First-principles data

formula  space group  system  experiment  functional  remark  result
HfZrO4  P21/c  -  -  GGA-PBE  -  calculated smallest direct gap 3.746 eV
CdS  P63mc  -  CdS (hexagonal, P63mc): electron mass = 0.21 m_e  GGA-PBEsol  -  electron effective mass 0.12 m_e
sodium palladium carbide Na2PdC2  P-3m1, trigonal  +2.4% biaxial strain in the (0001) plane, other dimensions held  -  GGA-PBEsol  doubtful  mean electronic relative permittivity 7.819; long-wavelength refractive index (mean over directions) 2.796
TaNbMoP3  Amm2  -  -  PET-MAD-S 1.6 (machine-learned potential)  without LO-TO splitting  highest zone-center phonon 412 cm-1